optB88-vdW run on trigonal ordered ZrS0.5Se0.5Te (P3m1) finished: density of states within about 0.2 eV of the Fermi level = 0.175 states/eV per atom
DFT (PBE) run on FeB-type titanium monosilicide (Pnma), -3% uniaxial deformation along [100], cell otherwise fixed finished: density of states within about 0.2 eV of the Fermi level = 0.300 states/eV per atom, energy relative to the unstrained cell = 9.523 meV/atom, uniaxial stress, positive in tension = -7.075 GPa
PBE+rVV10L run on monoclinic RuFe (Cm), +1% (001) biaxial strain (remark: doubtful) finished: density of states within about 0.2 eV of the Fermi level = 1.475 states/eV per atom
DFT (PBE) run on LaNi4Cu (P-6m2) finished: density of states within about 0.2 eV of the Fermi level = 1.028 states/eV per atom, spin polarisation near the Fermi level = -34.08 %